Task: estimate the DFT (PBEsol) result for SnGe2SiS8 (P-4).
Answer: E_onset (α = 10 μm⁻¹) 2.692 eV, reflectance (589 nm) 24.79 %, 589 nm refractive index 2.984, extinction coefficient k at 589 nm 0.000, 193 nm refractive index 2.211 and extinction coefficient k at 193 nm 1.816

Task: estimate the rev-vdW-DF2 result for SiNH₆F (R3m) (pressure: 0.5 GPa).
Answer: E_onset (α = 10 μm⁻¹) 6.439 eV, reflectance (589 nm) 5.600 %, 589 nm refractive index 1.620, extinction coefficient k at 589 nm 0.000, 193 nm refractive index 2.120 and extinction coefficient k at 193 nm 0.144

Task: estimate the DFT (r2SCAN) result for CaAg2S2 (P-3m1).
Answer: E_onset (α = 10 μm⁻¹) 3.252 eV, reflectance (589 nm) 21.60 %, 589 nm refractive index 2.714, extinction coefficient k at 589 nm 0.232, 193 nm refractive index 2.127 and extinction coefficient k at 193 nm 1.686

Task: estimate the TM result for ThRhAs (F4̄3m).
Answer: E_onset (α = 10 μm⁻¹) 1.289 eV, reflectance (589 nm) 40.26 %, 589 nm refractive index 2.884, extinction coefficient k at 589 nm 2.055, 193 nm refractive index 1.766 and extinction coefficient k at 193 nm 2.878

Task: estimate the DFT (r2SCAN) result for Ra2LaOsO6 (Fm-3m) (+3% biaxial strain in the (001) plane).
Answer: E_onset (α = 10 μm⁻¹) 3.129 eV, reflectance (589 nm) 17.18 %, 589 nm refractive index 2.416, extinction coefficient k at 589 nm 0.002, 193 nm refractive index 2.622 and extinction coefficient k at 193 nm 1.244

Task: estimate the DFT (r2SCAN) result for BaAgPO₄ (P4̄2₁m).
Answer: E_onset (α = 10 μm⁻¹) 5.522 eV, reflectance (589 nm) 7.259 %, 589 nm refractive index 1.738, extinction coefficient k at 589 nm 0.000, 193 nm refractive index 1.993 and extinction coefficient k at 193 nm 0.467

Q: What does hybrid DFT (HSE06) give for Sr2ZnAsPO8 (R3m)?
A: The E_onset (α = 10 μm⁻¹) is 5.581 eV, the reflectance (589 nm) is 8.060 %, the 589 nm refractive index is 1.793, the extinction coefficient k at 589 nm is 0.000, the 193 nm refractive index is 1.944 and the extinction coefficient k at 193 nm is 0.244.

Task: estimate the hybrid DFT (HSE06) result for In2AlGaS4 (P1) (on the lattice of In2AlGaSe4).
Answer: E_onset (α = 10 μm⁻¹) 2.019 eV, reflectance (589 nm) 30.19 %, 589 nm refractive index 3.349, extinction coefficient k at 589 nm 0.525, 193 nm refractive index 1.758 and extinction coefficient k at 193 nm 1.815

Q: What does hybrid DFT (HSE06) give for GaGeP (P3m1)?
A: The E_onset (α = 10 μm⁻¹) is 2.740 eV, the reflectance (589 nm) is 33.47 %, the 589 nm refractive index is 3.743, the extinction coefficient k at 589 nm is 0.077, the 193 nm refractive index is 1.717 and the extinction coefficient k at 193 nm is 3.086.

Task: estimate the GW (G₀W₀@r²SCAN) result for TlZnI₃ (C2/m).
Answer: E_onset (α = 10 μm⁻¹) 4.717 eV, reflectance (589 nm) 13.70 %, 589 nm refractive index 2.175, extinction coefficient k at 589 nm 0.000, 193 nm refractive index 2.448 and extinction coefficient k at 193 nm 1.969

Task: estimate the r²SCAN+rVV10 result for MgGeIn₂O₅ (P3m1).
Answer: E_onset (α = 10 μm⁻¹) 3.072 eV, reflectance (589 nm) 18.41 %, 589 nm refractive index 2.494, extinction coefficient k at 589 nm 0.143, 193 nm refractive index 1.813 and extinction coefficient k at 193 nm 1.109

Task: estimate the DFT (r2SCAN) result for Mg₂LaTaO₆ (R3̄).
Answer: E_onset (α = 10 μm⁻¹) 4.954 eV, reflectance (589 nm) 12.06 %, 589 nm refractive index 2.064, extinction coefficient k at 589 nm 0.000, 193 nm refractive index 2.136 and extinction coefficient k at 193 nm 1.069

Task: estimate the TASK result for Al4B2N2As3P (P1) (at 15 GPa).
Answer: E_onset (α = 10 μm⁻¹) 3.235 eV, reflectance (589 nm) 24.55 %, 589 nm refractive index 2.963, extinction coefficient k at 589 nm 0.068, 193 nm refractive index 2.843 and extinction coefficient k at 193 nm 2.088

Q: What does hybrid DFT (HSE06) give for Ag₃CuS₂ (I4₁/a) (biaxially strained by +1.6% in the (001) plane, cell otherwise fixed)?
A: The E_onset (α = 10 μm⁻¹) is 2.694 eV, the reflectance (589 nm) is 27.75 %, the 589 nm refractive index is 3.225, the 193 nm refractive index is 1.990 and the extinction coefficient k at 193 nm is 1.736.

Task: estimate the B3PW91 result for Ca₄TeSF₄ (Cmmm) (uniaxially strained by -1.2% along [010]).
Answer: E_onset (α = 10 μm⁻¹) 4.442 eV, reflectance (589 nm) 11.82 %, 589 nm refractive index 2.048, extinction coefficient k at 589 nm 0.000, 193 nm refractive index 2.667 and extinction coefficient k at 193 nm 1.248

Task: estimate the DFT (PBEsol) result for Co2CrGaO6 (R3) (+1.6% biaxial strain in the (0001) plane).
Answer: E_onset (α = 10 μm⁻¹) 0.694 eV, reflectance (589 nm) 39.92 %, 589 nm refractive index 2.044, extinction coefficient k at 589 nm 2.084, 193 nm refractive index 1.785 and extinction coefficient k at 193 nm 1.509